First-principles data

Crystal  Symmetry  Theory  Poisson's ratio ν$_H$ in the Hill approximation  Longitudinal wave velocity of the polycrystalline aggregate [km/s]  Aggregate shear-wave velocity V$_S$ [km/s]  Debye temperature (elastic) [K]
intermetallic EuPtAl$_2$  R$\bar{3}$m  hybrid DFT (HSE06)  0.249  3.942  2.280  267.6